Computed values

At the PBEsol level, Au₂Pd₂In in #12 (remark: doubtful) shows a Drude plasma energy (mean over directions) of 7.251 eV.
According to r2SCAN, Ba₂NiAgAs₂ in #187 (remark: doubtful) has a Drude plasma energy (mean over directions) of 2.934 eV and a Drude plasma energy (along c) of 0.197 eV.
According to r2SCAN, BaAuSi in #51 has a Drude plasma energy (mean over directions) of 3.662 eV and a resistivity times mean free path, ρλ (mean over directions) of 27.14 10⁻¹⁶ Ω m².
According to r2SCAN, La₂Pd₂Ge in #71 (remark: doubtful) has a Drude plasma energy (mean over directions) of 2.459 eV.
According to PBEsol, Zr₃Zn in #221 has a Drude plasma energy (mean over directions) of 3.887 eV, a resistivity times mean free path, ρλ (mean over directions) of 13.64 10⁻¹⁶ Ω m², a Poisson's ratio (Hill average) of 0.293, a longitudinal speed of sound in a polycrystal of 4.861 km/s, a transverse speed of sound in a polycrystal of 2.629 km/s and an elastic Debye temperature of 323.4 K.
At the PBEsol level, LaCu₅ in #216 shows a Drude plasma energy (mean over directions) of 3.739 eV, a resistivity times mean free path, ρλ (mean over directions) of 17.07 10⁻¹⁶ Ω m², a Poisson's ratio (Hill average) of 0.371, a longitudinal speed of sound in a polycrystal of 4.290 km/s, a transverse speed of sound in a polycrystal of 1.946 km/s and an elastic Debye temperature of 266.0 K. Experimentally, LaCu5 (Haucke compound, P6/mmm) has a Debye temperature of 258.9 K (polycrystal, calorimetric, low-temperature calorimetry).
According to r2SCAN, IrIn₂ in #140 has a Drude plasma energy (mean over directions) of 6.515 eV, a Drude plasma energy (in the basal plane) of 7.042 eV, a Drude plasma energy (along c) of 5.308 eV, a resistivity times mean free path, ρλ (mean over directions) of 9.857 10⁻¹⁶ Ω m², a resistivity times mean free path, ρλ (in the basal plane) of 8.585 10⁻¹⁶ Ω m² and a resistivity times mean free path, ρλ (along c) of 14.01 10⁻¹⁶ Ω m².
According to r2SCAN, Sr₂CaInO in #123 has a Drude plasma energy (mean over directions) of 3.081 eV, a Drude plasma energy (in the basal plane) of 2.541 eV, a Drude plasma energy (along c) of 3.945 eV, a resistivity times mean free path, ρλ (mean over directions) of 27.14 10⁻¹⁶ Ω m², a resistivity times mean free path, ρλ (in the basal plane) of 41.06 10⁻¹⁶ Ω m² and a resistivity times mean free path, ρλ (along c) of 16.17 10⁻¹⁶ Ω m².
At the PBEsol level, AgCuAl in P-3m1 shows a Drude plasma energy (mean over directions) of 7.990 eV, a Drude plasma energy (in the basal plane) of 8.241 eV, a Drude plasma energy (along c) of 7.460 eV, a resistivity times mean free path, ρλ (mean over directions) of 9.661 10⁻¹⁶ Ω m², a resistivity times mean free path, ρλ (in the basal plane) of 9.088 10⁻¹⁶ Ω m² and a resistivity times mean free path, ρλ (along c) of 11.05 10⁻¹⁶ Ω m².
According to r2SCAN, TaTi₂W₃ in #38 (remark: doubtful) has a Drude plasma energy (mean over directions) of 5.467 eV.
According to PBEsol, SrPtZn in #194 (on the lattice of BaPtZn) has a Drude plasma energy (mean over directions) of 4.886 eV, a Drude plasma energy (in the basal plane) of 5.295 eV, a Drude plasma energy (along c) of 3.942 eV, a resistivity times mean free path, ρλ (mean over directions) of 16.91 10⁻¹⁶ Ω m², a resistivity times mean free path, ρλ (in the basal plane) of 14.73 10⁻¹⁶ Ω m² and a resistivity times mean free path, ρλ (along c) of 24.06 10⁻¹⁶ Ω m².
According to r2SCAN, YNi₄Al in #65 (remark: doubtful: the differences between the cells may be largely numerical noise or rounding) has a Drude plasma energy (mean over directions) of 3.907 eV.
At the LDA level, Al2NP in P-4m2 shows a Drude plasma energy (mean over directions) of 1.601 eV, a Drude plasma energy (in the basal plane) of 1.654 eV, a Drude plasma energy (along c) of 1.490 eV, a resistivity times mean free path, ρλ (mean over directions) of 87.73 10⁻¹⁶ Ω m², a resistivity times mean free path, ρλ (in the basal plane) of 72.90 10⁻¹⁶ Ω m² and a resistivity times mean free path, ρλ (along c) of 147.9 10⁻¹⁶ Ω m².
At the r2SCAN level, BaCoIn₃ in #221 shows a Drude plasma energy (mean over directions) of 2.057 eV and a resistivity times mean free path, ρλ (mean over directions) of 38.78 10⁻¹⁶ Ω m².
According to r2SCAN, YNi₄Ga in #65 (remark: doubtful: the differences between the cells may be largely numerical noise or rounding) has a Drude plasma energy (mean over directions) of 3.909 eV.
At the r2SCAN level, Cu₂Ag in #227 shows a Drude plasma energy (mean over directions) of 6.976 eV and a resistivity times mean free path, ρλ (mean over directions) of 9.594 10⁻¹⁶ Ω m².